HgSe (mercury selenide) [Pnma] by r2SCAN+rVV10 -> m_h* along the heaviest direction 2.44 m_0, vertical energy spacing from the valence band edge to the next band below 0.01 eV, closest approach in energy of the top valence band to the next lower band around the VBM 0.00 eV, depth of the highest opposite-spin valence state below the valence band maximum 0.00 eV [lab value: HgSe (zinc blende, F-43m): hole mass 0.78 m_e (single value)]